{"compound": "Sn8S4SeTe3", "space_group": "C2/m", "method": "DFT-r2SCAN", "a [Å]": 14.10, "cell parameter along the b axis [Å]": 4.280, "c-axis lattice parameter [Å]": 14.86, "density [g/cm3]": 5.789, "mean distance to the closest neighbouring atom [Å]": 2.928, "β angle of the conventional unit cell [°]": 100.0}
{"compound": "LuSe2 (lutetium selenide)", "space_group": "Pmmn", "method": "DFT-PBEsol", "a [Å]": 3.963, "cell parameter along the b axis [Å]": 3.963, "c-axis lattice parameter [Å]": 8.079, "density [g/cm3]": 8.713, "mean distance to the closest neighbouring atom [Å]": 2.852, "shortest bond length from Lu to its first coordination sphere [Å]": 2.877}
{"compound": "Li2CdSiS2Se2", "space_group": "Fmm2", "method": "DFT-r2SCAN", "a [Å]": 7.868, "cell parameter along the b axis [Å]": 8.039, "density [g/cm3]": 3.533, "mean distance to the closest neighbouring atom [Å]": 2.301}
{"compound": "Ag3GeS4", "space_group": "Pmn2_1", "method": "DFT-r2SCAN", "a [Å]": 7.781, "cell parameter along the b axis [Å]": 6.883, "c-axis lattice parameter [Å]": 6.653, "density [g/cm3]": 4.889, "mean distance to the closest neighbouring atom [Å]": 2.332}
{"compound": "Nb-Ru-Co compound Nb2RuCo3", "space_group": "R-3m", "method": "DFT-r2SCAN", "a [Å]": 4.768, "c-axis lattice parameter [Å]": 12.04, "density [g/cm3]": 9.750, "mean distance to the closest neighbouring atom [Å]": 2.530}
{"compound": "ScAg3As2O8", "space_group": "C2/m", "system": "+1.6% (100) biaxial strain", "method": "DFT-HSE06", "a [Å]": 8.981, "cell parameter along the b axis [Å]": 5.876, "c-axis lattice parameter [Å]": 7.369, "density [g/cm3]": 5.537, "mean distance to the closest neighbouring atom [Å]": 1.844, "shortest bond length from Sc to its first coordination sphere [Å]": 2.081}
{"compound": "La2Pt3Hg3", "space_group": "Amm2", "method": "DFT-r2SCAN", "a [Å]": 4.575, "cell parameter along the b axis [Å]": 6.165, "c-axis lattice parameter [Å]": 13.10, "density [g/cm3]": 13.17, "mean distance to the closest neighbouring atom [Å]": 2.912, "shortest bond length from Pt to its first coordination sphere [Å]": 2.832}
{"compound": "Ni-Ag-In compound NiAg2In3", "space_group": "P3m1", "method": "DFT-PBEsol", "a [Å]": 3.153, "c-axis lattice parameter [Å]": 13.32, "density [g/cm3]": 8.960, "mean distance to the closest neighbouring atom [Å]": 2.761}
{"compound": "Rh-Pt-Ag-Al compound RhPtAgAl", "space_group": "F-43m", "system": "at 5 GPa", "method": "DFT-r2SCAN", "a [Å]": 6.175, "density [g/cm3]": 12.21, "mean distance to the closest neighbouring atom [Å]": 2.674, "shortest bond length from Pt to its first coordination sphere [Å]": 2.674, "longest Pt bond length in the first coordination shell [Å]": 2.674, "volumetric strain [%]": -2.490}
{"compound": "Zr2NiSi", "space_group": "Pmma", "method": "DFT-r2SCAN", "a [Å]": 3.753, "cell parameter along the b axis [Å]": 3.672, "c-axis lattice parameter [Å]": 10.01, "density [g/cm3]": 6.479, "mean distance to the closest neighbouring atom [Å]": 2.567}
{"compound": "MgZn3S2TeSe", "space_group": "Pm", "method": "DFT-r2SCAN", "a [Å]": 6.531, "cell parameter along the b axis [Å]": 4.032, "c-axis lattice parameter [Å]": 7.067, "density [g/cm3]": 4.382, "mean distance to the closest neighbouring atom [Å]": 2.409, "β angle of the conventional unit cell [°]": 90.15}
{"compound": "AlB4N5", "space_group": "I-4", "system": "ε_[001] = -3%, uniaxial", "method": "DFT-HSE06", "a [Å]": 5.968, "c-axis lattice parameter [Å]": 3.665, "density [g/cm3]": 3.568, "mean distance to the closest neighbouring atom [Å]": 1.588, "shortest bond length from N to its first coordination sphere [Å]": 1.559, "longest N bond length in the first coordination shell [Å]": 1.603}
{"compound": "SnPbSi4CGe5", "space_group": "R3", "system": "+1.6% (0001) biaxial strain", "method": "DFT-r2SCAN", "a [Å]": 6.845, "c-axis lattice parameter [Å]": 19.49, "density [g/cm3]": 5.123, "mean distance to the closest neighbouring atom [Å]": 2.280, "shortest bond length from Sn to its first coordination sphere [Å]": 2.352, "longest Sn bond length in the first coordination shell [Å]": 2.594}
{"compound": "Sc-Co-Cu compound Sc4CoCu3", "space_group": "P4/mmm", "system": "-3.6% (001) biaxial strain", "method": "DFT-PBEsol", "a [Å]": 3.048, "c-axis lattice parameter [Å]": 13.45, "density [g/cm3]": 5.707, "mean distance to the closest neighbouring atom [Å]": 2.716, "shortest bond length from Co to its first coordination sphere [Å]": 2.652, "longest Co bond length in the first coordination shell [Å]": 2.652}
{"compound": "Y2ScInN4 (yttrium scandium indium nitride)", "space_group": "Pmmm", "method": "DFT-HSE06", "a [Å]": 3.362, "cell parameter along the b axis [Å]": 4.721, "c-axis lattice parameter [Å]": 6.702, "density [g/cm3]": 6.145, "mean distance to the closest neighbouring atom [Å]": 2.343}
{"compound": "SiCoGe", "space_group": "Pnma", "system": "+2% uniaxial strain along [010]", "method": "DFT-r2SCAN", "a [Å]": 6.974, "cell parameter along the b axis [Å]": 3.850, "c-axis lattice parameter [Å]": 6.307, "density [g/cm3]": 6.261, "mean distance to the closest neighbouring atom [Å]": 2.316, "shortest bond length from Co to its first coordination sphere [Å]": 2.275}